Computed values

DFT (PBE) gives a 2D sheet of ScBiSSeTe (remark: doubtful: it includes the strain energy of another functional's geometry) a formation energy of -0.88 eV/atom. r2SCAN+rVV10 gives Ga3Sc2AlP6 (space group P31m) (remark: doubtful: it includes the strain energy of another functional's geometry) a formation energy of -0.67 eV/atom. DFT-LDA predicts that Cu2STe (space group P4mm) (remark: doubtful: it includes the strain energy of another functional's geometry) has a formation energy of -0.07 eV/atom. PBE+D3(BJ) gives a sheet of Ga6TeSe3S2 (space group Cm) (1 layer) a formation energy of -0.50 eV/atom. DFT (PBE) predicts that dicalcium nitride (space group R-3m, No. 166) has a formation energy of -0.76 eV/atom. MACE-MPA-0 (machine-learned potential) predicts that calcite-type scandium borate has a formation energy of -3.18 eV/atom. optB88-vdW predicts that BaSrZn2O2S2 (space group Amm2) has a formation energy of -2.11 eV/atom. LDA+SOC predicts that a sheet of BiSbTe3 (space group R3m) (1 layer) (remark: doubtful: it includes the strain energy of another functional's geometry) has a formation energy of -0.07 eV/atom.